1. HfLiNO [Pmmn]: MACE-MPA-0 (machine-learned potential) ΔHf -2.32 eV/atom